Calculated properties

We ran transition-state theory on HSE06-D3(BJ)//r2SCAN+rVV10 with a CCSD(T) cluster correction on the reaction Si2H6(g) → Si2H5* + H* (dissociative adsorption) at two bonded surface atoms (bare Ge and bare Ge) on H-terminated Si(110) except at the reaction site (1.25 nm² simulation cell) (remark: r2SCAN+rVV10 missed its lab check on barriers) and found that its log10 k (s⁻¹) for barrier crossing from the adsorbed state, 800 °C is 8.7 and its log10 k (s⁻¹) for barrier crossing from the adsorbed state, 1000 °C is 9.2.

When the reaction O-SiMe3* + BCl3 → O-BCl2* + SiMe3Cl (inhibitor's displacement; following O-H* + SiMe3(NMe2) → O-SiMe3* + HNMe2; the grafted Si is bonded to one O of the surface) on SiO2(101) surface (α-cristobalite) bearing 4.9 OH/nm² as single silanols (1.63 nm² simulation cell) is calculated with transition-state theory on rev-vdW-DF2//r2SCAN+rVV10 (remark: not checked against measurements), the log10 k (s⁻¹) for barrier crossing from the adsorbed state, 300 °C is -4.8 and the log10 k (s⁻¹) for barrier crossing from the adsorbed state, 400 °C is -2.4.

We ran transition-state theory on ωB97M-V//r2SCAN+rVV10 with a CCSD(T) cluster correction on the etch step (*Si)3SiH + H2O(g) + H2O(g) → (*Si)3Si(OH) + H2(g) + H2O(g) (H2O replacing H, with a second H2O as the proton's relay) on Si(111) terminated with one H per outermost Si atom (in-plane supercell area: 1.15 nm2) (remark: r2SCAN+rVV10 missed its lab check on barriers) and found that its log10 k (k in s⁻¹) at 25 °C, starting from the adsorbed state is -14.3, its log10 k (k in s⁻¹) at 250 °C, starting from the adsorbed state is -4.0 and its log10 k (k in s⁻¹) at 600 °C, starting from the adsorbed state is 1.3.

We ran transition-state theory on HSE06-D3(BJ)//r2SCAN+rVV10 with a ωB97M-V cluster correction on the reaction Cl* + H* → HCl(g) (recombinative desorption) at neighbouring atoms of two dimers in one row (Si-Cl and Si-H) on otherwise H-covered Si0.75Ge0.25(001)-2×1 (2.41 nm² cell) (remark: r2SCAN+rVV10 missed its lab check on barriers; a lower path may exist; one random arrangement of the alloy; the saddle may be that of another motion) and found that its lg(k/s⁻¹) at 400 °C is -9.7, its lg(k/s⁻¹) at 600 °C is -4.1, its lg(k/s⁻¹) at 800 °C is -0.6 and its lg(k/s⁻¹) at 1000 °C is 1.9.

When the reaction Si2H6(g) → SiH3* + SiH3* (dissociative adsorption) at the two atoms of one dimer (bare Si and bare Si) on Si(001)-2×1 with H background coverage around the reaction site and one Sn atom just beneath that site (2.36 nm² simulation cell) is calculated with transition-state theory on r2SCAN+rVV10 (remark: this method missed its lab check on barriers), the log10 k (s⁻¹) for barrier crossing from the adsorbed state, 800 °C is 10.3 and the log10 k (s⁻¹) for barrier crossing from the adsorbed state, 1000 °C is 10.7.

We ran transition-state theory on RPBE//r2SCAN+rVV10 on the reaction MoO2Cl* → MoO2* + Cl* (further dissociation; following MoO2Cl2 → MoO2Cl* + Cl*; the grafted Mo is bonded to three Cu of the surface) on bare Cu(111) (0.88 nm² cell) (remark: not checked against measurements) and found that its lg(k/s⁻¹) at 100 °C is -3.9, its lg(k/s⁻¹) at 200 °C is -0.3, its lg(k/s⁻¹) at 300 °C is 2.0 and its lg(k/s⁻¹) at 400 °C is 3.7.

When the etch step *RuCl + *Cl → RuCl2(g) (the Ru is an adatom, and takes Cl from the terrace) on Ru(0001) with 1.0 Cl per nm² on its terrace (1.01 nm² cell) is calculated with transition-state theory on rev-vdW-DF2//r2SCAN+rVV10 (remark: not checked against measurements; a higher saddle may lie on the way; the products lie above the transition state), the log10[k(25 °C)/s⁻¹] for crossing the barrier is 2.6, the log10[k(250 °C)/s⁻¹] for crossing the barrier is 6.9 and the log10[k(600 °C)/s⁻¹] for crossing the barrier is 9.2.

We ran transition-state theory on HSE06-D3(BJ)//r2SCAN+rVV10 on the reaction Cl* + H* → HCl(g) (recombinative desorption) at the two atoms of one dimer (Si-Cl and Si-H) on Si(001)-2×1 with H background coverage around the reaction site and one Ga atom just beneath that site (2.36 nm² simulation cell) (remark: r2SCAN+rVV10 missed its lab check on barriers) and found that its lg(k/s⁻¹) at 400 °C is -1.8, its lg(k/s⁻¹) at 600 °C is 1.7, its lg(k/s⁻¹) at 800 °C is 3.8 and its lg(k/s⁻¹) at 1000 °C is 5.4.

We ran transition-state theory on ωB97M-V//r2SCAN+rVV10 with a CCSD(T) cluster correction on the reaction N-SiCl3* + N2H4 → N-SiCl2(NHNH2)* + HCl (co-reactant's ligand exchange; following N-H* + SiCl4 → N-SiCl3* + HCl; the grafted Si is bonded to one NH of the surface) on β-Si3N4(0001) with 6.0 NH2 and 6.0 NH per nm² (1.50 nm² cell) (remark: r2SCAN+rVV10 missed its lab check on barriers; the products lie above the transition state) and found that its log10 k (s⁻¹) for barrier crossing from the adsorbed state, 300 °C is 7.0 and its log10 k (s⁻¹) for barrier crossing from the adsorbed state, 400 °C is 7.9.

We ran transition-state theory on HSE06-D3(BJ)//r2SCAN+rVV10 with a ωB97M-V cluster correction on the reaction BH3(g) → BH2* + H* (dissociative adsorption) at two bonded surface atoms (bare Ge and bare Ge) on H-terminated Ge(110) except at the reaction site (1.36 nm² simulation cell) (remark: r2SCAN+rVV10 missed its lab check on barriers) and found that its decadic logarithm of the kinetic constant in 1/s from the starting configuration of the reaction path at 300 °C is 10.6, its decadic logarithm of the kinetic constant in 1/s from the starting configuration of the reaction path at 400 °C is 10.8 and its decadic logarithm of the kinetic constant in 1/s from the starting configuration of the reaction path at 500 °C is 11.0.

When the reaction O-Hf(C5H5)(NMe2)2* + H2O → O-Hf(C5H5)(NMe2)(OH)* + HNMe2 (co-reactant's ligand exchange; following O-H* + HfCp(NMe2)3 → O-Hf(C5H5)(NMe2)2* + HNMe2; the grafted Hf is bonded to one O of the surface) on a-Ta2O5 surface, OH coverage 4.7 nm⁻² (1.27 nm² simulation cell) is calculated with transition-state theory on HSE06-D3(BJ)//r2SCAN+rVV10 (remark: r2SCAN+rVV10 missed its lab check on barriers; a higher saddle may lie on the way; a lower path may exist; one patch of a glass that a learned potential made; the barrier may be largely the molecule's release from another site; the products lie above the transition state), the log10 k (s⁻¹) for barrier crossing from the adsorbed state, 300 °C is 7.7 and the log10 k (s⁻¹) for barrier crossing from the adsorbed state, 400 °C is 8.3.

When the reaction O-H* + ZnEt2 → O-ZnEt* + C2H6 (first ligand exchange) on wurtzite-phase ZnO(0001) ALD starting surface with 5.6 bridging hydroxyls (OH) per nm² (1.08 nm² simulation cell) is calculated with transition-state theory on RPBE//r2SCAN+rVV10 (remark: r2SCAN+rVV10 missed its lab check on barriers; a barrierless path may exist; a higher saddle may lie on the way; the polar slab has an unscreened field), the log10 of the rate coefficient in s⁻¹ for the barrier crossing out of an intermediate at 100 °C is 3.3, the log10 of the rate coefficient in s⁻¹ for the barrier crossing out of an intermediate at 200 °C is 5.2, the log10 of the rate coefficient in s⁻¹ for the barrier crossing out of an intermediate at 300 °C is 6.4 and the log10 of the rate coefficient in s⁻¹ for the barrier crossing out of an intermediate at 400 °C is 7.3.

We ran transition-state theory on rev-vdW-DF2//r2SCAN+rVV10 on the ligand transfer O* + NbF5 → O-NbF4* + F*, which hands F to a top Zr atom (originally bonded to 6 O) on bare (-111) surface of monoclinic ZrO2 (in-plane supercell area: 1.33 nm2) (remark: not checked against measurements; a higher saddle may lie on the way) and found that its log10 k (k in s⁻¹) at 150 °C, starting from the adsorbed state is 7.5, its log10 k (k in s⁻¹) at 250 °C, starting from the adsorbed state is 8.4 and its log10 k (k in s⁻¹) at 350 °C, starting from the adsorbed state is 9.1.

When the etch step *MoOCl2 + *Cl → MoOCl3(g) (the Mo is an adatom, and takes Cl from the terrace) on Mo(110) with 5.4 Cl per nm² on its terrace (1.12 nm² cell) is calculated with transition-state theory on RPBE//r2SCAN+rVV10 (remark: not checked against measurements; a structure isn't fully relaxed; the products lie above the transition state; the saddle may be that of another motion), the log10 of the unimolecular rate constant in s⁻¹ at 25 °C, intermediate to transition state is 2.7, the log10 of the unimolecular rate constant in s⁻¹ at 250 °C, intermediate to transition state is 7.0 and the log10 of the unimolecular rate constant in s⁻¹ at 600 °C, intermediate to transition state is 9.3.

When the reaction CH3* → CH2* + H* (decomposition of an adsorbed fragment; the group's H moves to a surface Si atom that is two bonds from its site) at two neighbouring top atoms (Si-CH3 and bare Si) on otherwise H-saturated 4H-SiC(0001) (0.98 nm² simulation cell) is calculated with transition-state theory on ωB97M-V//r2SCAN+rVV10 (remark: r2SCAN+rVV10 missed its lab check on barriers), the lg(k/s⁻¹) at 1100 °C is 7.9, the lg(k/s⁻¹) at 1350 °C is 8.7 and the lg(k/s⁻¹) at 1600 °C is 9.3.

We ran transition-state theory on r2SCAN+rVV10 on the reaction H* + H* → H2(g) (recombinative desorption) at the two atoms of one dimer (Si-H and Si-H) on Si(001)-(2×1)-H surface in which the nearest equivalent top-layer site not bonded to the reaction site holds one Sb atom (H-free Sb, 2.36 nm² cell) (remark: this method missed its lab check on barriers) and found that its lg(k/s⁻¹) at 400 °C is -6.2, its lg(k/s⁻¹) at 600 °C is -1.7, its lg(k/s⁻¹) at 800 °C is 1.2 and its lg(k/s⁻¹) at 1000 °C is 3.1.